Computed values

## low-density amorphous structure of InGaZnO4 at 5.24 grams per cubic centimetre, O atom (bonded to 1 In, 1 Ga and 1 Zn at 1.85 to 2.03 Å), quenched sample no. 1, free of defects
HSE06 on r²SCAN geometries results
remark: such values missed their lab check; a learned potential made the glass
quadrupole coupling C_Q of ¹⁷O: 6.11 MHz